Computed values

MoPt2-type VPt<sub>2</sub> [Immm], (010) surface plane, 5.7 Å slab
functional: r2SCAN meta-GGA
density of states within about 0.2 eV of the Fermi level: 1.311 states/eV per atom

geikielite (MgTiO<sub>3</sub>), (11-20) surface plane, 7.6 Å slab
functional: DFT (PBEsol)
ionization potential: 6.88 eV